When Ta substituting for Al at the (211) twin boundary of θ-CuAl2 (1.36 solute atoms per nm²) is calculated with DFT-PBEsol (remark: not checked against measurements; may include another fault beside the boundary), the energy of segregation from the same kind of site in bulk CuAl2 to the most stable site (negative if bound) is -0.63 eV.